Calculated properties

rhombohedral ZnTlGaO4 (R3m), on the lattice of ZnTlAlO4 by PBE0 => calculated E_g (direct) 2.616 eV